Task: estimate the GGA-PBEsol result for TiCuAl2 (I-4m2).
Answer: bulk elastic modulus 120 GPa

Q: What does r2SCAN meta-GGA give for NaAgF4 (I4/mcm)?
A: The average ε_∞ is 2.680 and the long-wavelength index of refraction (isotropic average) is 1.637.

Task: estimate the r2SCAN meta-GGA result for CuAgCoBr4 (I-4) (+3% [110] uniaxial strain, lateral dimensions fixed) (remark: without LO-TO splitting).
Answer: highest-frequency Γ mode without LO–TO splitting 231 cm^-1

Q: What does rVV10 give for ZrSn3S7Se (P3m1)?
A: The ΔE_f is -0.77 eV per atom.